DFT results

DFT (r2SCAN) run on W3BC (#63) (remark: metallic, and in good metals electrons carry most of the heat) finished: K/μ = 2.03, longitudinal elastic wave velocity (v_l) = 5.98 km s⁻¹, transverse sound velocity = 3.26 km s⁻¹, mean sound velocity v_m = 3.63 km s⁻¹, T_D = 478 K, glass limit of κ_lat = 1.4 W/(m K)
DFT (r2SCAN) run on Ca2LaRuO6 (P21/c) finished: K/μ = 2.43, longitudinal elastic wave velocity (v_l) = 6.36 km s⁻¹, transverse sound velocity = 3.28 km s⁻¹, mean sound velocity v_m = 3.67 km s⁻¹, T_D = 458 K, glass limit of κ_lat = 1.3 W/(m K)
r²SCAN+rVV10 run on Cs2CuBrCl6 (#139) finished: K/μ = 2.23, longitudinal elastic wave velocity (v_l) = 2.92 km s⁻¹, transverse sound velocity = 1.54 km s⁻¹, mean sound velocity v_m = 1.73 km s⁻¹, T_D = 167 K, glass limit of κ_lat = 0.35 W/(m K)
r²SCAN+U run on NH4VP2O7 (#14) finished: K/μ = 1.42, longitudinal elastic wave velocity (v_l) = 6.49 km s⁻¹, transverse sound velocity = 3.91 km s⁻¹, mean sound velocity v_m = 4.32 km s⁻¹, T_D = 597 K, glass limit of κ_lat = 1.7 W/(m K)
DFT (r2SCAN) run on GeV4Te4S4 (#216) finished: K/μ = 1.42, longitudinal elastic wave velocity (v_l) = 4.02 km s⁻¹, transverse sound velocity = 2.42 km s⁻¹, mean sound velocity v_m = 2.68 km s⁻¹, T_D = 276 K, glass limit of κ_lat = 0.59 W/(m K)
DFT (r2SCAN) run on MgInSn6 (#123) (remark: metallic, and in good metals electrons carry most of the heat) finished: K/μ = 7.72, longitudinal elastic wave velocity (v_l) = 2.94 km s⁻¹, transverse sound velocity = 0.98 km s⁻¹, mean sound velocity v_m = 1.11 km s⁻¹, T_D = 111 K, glass limit of κ_lat = 0.31 W/(m K)
DFT (r2SCAN) run on Ru2NbSi (#123) (remark: metallic, and in good metals electrons carry most of the heat) finished: K/μ = 2.50, longitudinal elastic wave velocity (v_l) = 6.54 km s⁻¹, transverse sound velocity = 3.34 km s⁻¹, mean sound velocity v_m = 3.74 km s⁻¹, T_D = 462 K, glass limit of κ_lat = 1.3 W/(m K)
DFT (r2SCAN) run on YPd5Ga2 (I4/mmm) (remark: metallic, and in good metals electrons carry most of the heat) finished: K/μ = 2.52, longitudinal elastic wave velocity (v_l) = 4.74 km s⁻¹, transverse sound velocity = 2.42 km s⁻¹, mean sound velocity v_m = 2.71 km s⁻¹, T_D = 321 K, glass limit of κ_lat = 0.84 W/(m K)